Calculated properties

- MgCd2S3 (space group I-4m2): DFT (r2SCAN) elastic constant C33 72.37 GPa, elastic constant C44 27.56 GPa, Poisson's ratio (Hill average) 0.363, longitudinal speed of sound in a polycrystal 4.671 km/s, transverse speed of sound in a polycrystal 2.165 km/s, elastic Debye temperature 250.1 K
- Zr4AlSn (space group #97): DFT-PBEsol elastic constant C33 212.2 GPa, elastic constant C44 87.83 GPa, Drude plasma energy (mean over directions) 3.250 eV, Drude plasma energy (in the basal plane) 3.229 eV, Drude plasma energy (along c) 3.290 eV, resistivity times mean free path, ρλ (mean over directions) 15.65 10⁻¹⁶ Ω m²
- SrNiCuSi (space group #187): DFT-PBEsol elastic constant C33 114.5 GPa, elastic constant C44 17.66 GPa, Poisson's ratio (Hill average) 0.298, longitudinal speed of sound in a polycrystal 4.869 km/s, transverse speed of sound in a polycrystal 2.610 km/s, elastic Debye temperature 328.1 K
- KSc2FeO6 (space group #148): DFT-PBEsol elastic constant C33 210.1 GPa, elastic constant C44 42.18 GPa, largest spin moment on one atom 2.139 μB, Poisson's ratio (Hill average) 0.285, longitudinal speed of sound in a polycrystal 6.909 km/s, transverse speed of sound in a polycrystal 3.788 km/s
- Zr2SiPTe2 (space group P-4m2): rVV10 elastic constant C33 50.83 GPa, elastic constant C44 18.04 GPa, Poisson's ratio (Hill average) 0.235
- Hf4PdHg (space group #123): BLYP elastic constant C33 120.4 GPa, elastic constant C44 56.64 GPa, Poisson's ratio (Hill average) 0.339, longitudinal speed of sound in a polycrystal 3.501 km/s, transverse speed of sound in a polycrystal 1.727 km/s, elastic Debye temperature 207.1 K
- Mg6Ir2Cu (space group #164): DFT-PBEsol elastic constant C33 166.8 GPa, elastic constant C44 21.22 GPa, Poisson's ratio (Hill average) 0.348, longitudinal speed of sound in a polycrystal 4.343 km/s, transverse speed of sound in a polycrystal 2.096 km/s, elastic Debye temperature 276.3 K
- Ti4CuZn (space group #123): hybrid DFT (HSE06) elastic constant C33 164.1 GPa, elastic constant C44 122.1 GPa, Poisson's ratio (Hill average) 0.256, longitudinal speed of sound in a polycrystal 6.339 km/s, transverse speed of sound in a polycrystal 3.630 km/s, elastic Debye temperature 479.2 K
- YRh3Al2 (space group #191): hybrid DFT (HSE06) elastic constant C33 285.2 GPa, elastic constant C44 80.37 GPa, Poisson's ratio (Hill average) 0.271, longitudinal speed of sound in a polycrystal 5.988 km/s, transverse speed of sound in a polycrystal 3.354 km/s, elastic Debye temperature 435.7 K
- TaNi2Si2 (space group I4/mmm): hybrid DFT (HSE06) elastic constant C33 342.6 GPa, elastic constant C44 102.0 GPa, Poisson's ratio (Hill average) 0.314, longitudinal speed of sound in a polycrystal 6.078 km/s, transverse speed of sound in a polycrystal 3.163 km/s, elastic Debye temperature 452.9 K
- NaYIn2Br6 (space group #146): DFT-PBEsol elastic constant C33 14.72 GPa, elastic constant C44 6.31 GPa, Poisson's ratio (Hill average) 0.367, longitudinal speed of sound in a polycrystal 2.301 km/s, transverse speed of sound in a polycrystal 1.054 km/s, elastic Debye temperature 109.7 K
- Ti4WIr3 (space group I4/mmm): DFT-PBEsol elastic constant C33 404.7 GPa, elastic constant C44 103.2 GPa, Poisson's ratio (Hill average) 0.344, longitudinal speed of sound in a polycrystal 5.118 km/s, transverse speed of sound in a polycrystal 2.497 km/s, elastic Debye temperature 340.9 K
- Sr2SeTe (space group #166): DFT (r2SCAN) elastic constant C33 65.22 GPa, elastic constant C44 32.69 GPa, Poisson's ratio (Hill average) 0.232, longitudinal speed of sound in a polycrystal 3.988 km/s, transverse speed of sound in a polycrystal 2.357 km/s, elastic Debye temperature 239.4 K
- Ca2PI (space group #166): DFT (LDA) elastic constant C33 62.73 GPa, elastic constant C44 24.94 GPa, Poisson's ratio (Hill average) 0.240, longitudinal speed of sound in a polycrystal 4.574 km/s, transverse speed of sound in a polycrystal 2.675 km/s, elastic Debye temperature 293.1 K
- TlNO3 (space group #160): DFT-PBEsol elastic constant C33 13.72 GPa, elastic constant C44 4.03 GPa, Poisson's ratio (Hill average) 0.369, longitudinal speed of sound in a polycrystal 2.154 km/s, transverse speed of sound in a polycrystal 0.981 km/s, elastic Debye temperature 128.2 K
- Ti4IrZn (space group #123): DFT-PBEsol elastic constant C33 172.7 GPa, elastic constant C44 117.2 GPa, Poisson's ratio (Hill average) 0.287, longitudinal speed of sound in a polycrystal 5.589 km/s, transverse speed of sound in a polycrystal 3.055 km/s, elastic Debye temperature 408.3 K
- LuSi2TaO8 (space group #119): DFT-PBEsol elastic constant C33 491.3 GPa, elastic constant C44 99.91 GPa, Poisson's ratio (Hill average) 0.297, longitudinal speed of sound in a polycrystal 7.216 km/s, transverse speed of sound in a polycrystal 3.875 km/s, elastic Debye temperature 582.8 K
- MoZr3STe7 (space group #156): rVV10 elastic constant C33 38.84 GPa, elastic constant C44 14.85 GPa, Poisson's ratio (Hill average) 0.244
- SrAl2S4 (space group #97): PBEsol+SOC elastic constant C33 127.0 GPa, elastic constant C44 25.09 GPa, Poisson's ratio (Hill average) 0.241, longitudinal speed of sound in a polycrystal 5.098 km/s, transverse speed of sound in a polycrystal 2.980 km/s, elastic Debye temperature 347.2 K
- K2NaSbO4 (space group #82): DFT-PBEsol elastic constant C33 25.18 GPa, elastic constant C44 13.03 GPa, Poisson's ratio (Hill average) 0.375, longitudinal speed of sound in a polycrystal 3.521 km/s, transverse speed of sound in a polycrystal 1.573 km/s, elastic Debye temperature 200.4 K
- Hf3S2 (space group I4/mmm): rVV10 elastic constant C33 77.32 GPa, elastic constant C44 63.93 GPa, Poisson's ratio (Hill average) 0.217
- AgCuCl6 (space group #148): DFT-PBEsol elastic constant C33 45.17 GPa, elastic constant C44 9.79 GPa, Poisson's ratio (Hill average) 0.366, longitudinal speed of sound in a polycrystal 2.889 km/s, transverse speed of sound in a polycrystal 1.329 km/s, elastic Debye temperature 159.5 K
- In2Al2PBi3 (space group #160): DFT-PBEsol elastic constant C33 83.62 GPa, elastic constant C44 16.15 GPa, Poisson's ratio (Hill average) 0.321, longitudinal speed of sound in a polycrystal 3.294 km/s, transverse speed of sound in a polycrystal 1.693 km/s, elastic Debye temperature 178.7 K
- Y3PtNi2 (space group #123): hybrid DFT (HSE06) elastic constant C33 168.5 GPa, elastic constant C44 31.55 GPa, Poisson's ratio (Hill average) 0.317, longitudinal speed of sound in a polycrystal 4.275 km/s, transverse speed of sound in a polycrystal 2.214 km/s, elastic Debye temperature 272.1 K
- LuTeH (space group #187): DFT (LDA) elastic constant C33 174.1 GPa, elastic constant C44 82.09 GPa, Poisson's ratio (Hill average) 0.188, longitudinal speed of sound in a polycrystal 4.242 km/s, transverse speed of sound in a polycrystal 2.630 km/s, elastic Debye temperature 336.1 K
- SrCuNiP2 (space group #119): hybrid DFT (HSE06) elastic constant C33 198.0 GPa, elastic constant C44 93.64 GPa, Poisson's ratio (Hill average) 0.217, longitudinal speed of sound in a polycrystal 5.959 km/s, transverse speed of sound in a polycrystal 3.580 km/s, elastic Debye temperature 470.4 K
- Zn4SSe3 (space group P-4m2): DFT-PBEsol elastic constant C33 92.14 GPa, elastic constant C44 40.64 GPa, Poisson's ratio (Hill average) 0.310, longitudinal speed of sound in a polycrystal 4.609 km/s, transverse speed of sound in a polycrystal 2.417 km/s, elastic Debye temperature 289.1 K
- LaGe2NbO8 (space group #119): DFT-PBEsol elastic constant C33 398.1 GPa, elastic constant C44 50.27 GPa, Poisson's ratio (Hill average) 0.341, longitudinal speed of sound in a polycrystal 6.795 km/s, transverse speed of sound in a polycrystal 3.340 km/s, elastic Debye temperature 479.1 K
- PdAu2Cu9 (space group #164): DFT-PBEsol elastic constant C33 299.9 GPa, elastic constant C44 57.18 GPa, Poisson's ratio (Hill average) 0.335, longitudinal speed of sound in a polycrystal 4.708 km/s, transverse speed of sound in a polycrystal 2.347 km/s, elastic Debye temperature 337.1 K
- VRh2Pt (space group P4/mmm): DFT-PBEsol elastic constant C33 456.5 GPa, elastic constant C44 199.2 GPa, Drude plasma energy (mean over directions) 4.993 eV, Drude plasma energy (in the basal plane) 5.080 eV, Drude plasma energy (along c) 4.815 eV, resistivity times mean free path, ρλ (mean over directions) 8.525 10⁻¹⁶ Ω m²
- Zr4GaO2S (space group #187): DFT-PBEsol elastic constant C33 253.7 GPa, elastic constant C44 112.2 GPa, Poisson's ratio (Hill average) 0.292, longitudinal speed of sound in a polycrystal 6.280 km/s, transverse speed of sound in a polycrystal 3.406 km/s, elastic Debye temperature 460.1 K
- Co2Al3 (space group #164): DFT-PBEsol elastic constant C33 312.1 GPa, elastic constant C44 81.84 GPa, Poisson's ratio (Hill average) 0.262, longitudinal speed of sound in a polycrystal 7.282 km/s, transverse speed of sound in a polycrystal 4.134 km/s, elastic Debye temperature 577.4 K